monoclinic FeMn2Ni intermetallic (P2/m) by PET-OMat-S (machine-learned potential) -> K_0 105 GPa
2H-SiGe by PET-MAD-S 1.6 (machine-learned potential) -> K_0 80 GPa
orthorhombic MoSnS2Te2 (Imm2) by SevenNet-l3i5 (machine-learned potential) -> K_0 16 GPa
Si (silicon) by DFT-LDA -> K_0 94 GPa; vs experiment: bulk modulus 99 GPa (experimental reference value)
tetragonal thallium monoselenide by DFT (r2SCAN) -> K_0 27 GPa; vs experiment: bulk modulus 26.8 GPa (TlSe type (TlSe I), polycrystal, 298 K, high-pressure X-ray diffraction)
monoclinic BaS2 (barium disulfide) (C2/c) by MACE-MPA-0 (machine-learned potential) -> K_0 34 GPa
monoclinic CuSbS2O8 (Pm) by MACE-MPA-0 (machine-learned potential) -> K_0 33 GPa
monoclinic Sn4SeSTe2 (P2/m), cell parameters taken from Pb4SeSTe2 by DFT (PBEsol) -> K_0 37 GPa
tetragonal PtAg2Cu3 intermetallic (P4mm) by PET-OMat-S (machine-learned potential) -> K_0 130 GPa
Ru2PtNi9 (P4/mmm) by PET-OMat-S (machine-learned potential) -> K_0 204 GPa
trigonal molybdenum zirconium chromium nitride (MoZrCrN3) (P3m1) by MACE-MPA-0 (machine-learned potential) (remark: not the ground state) -> K_0 221 GPa
B2 AuMg by DFT (PBEsol) -> K_0 94 GPa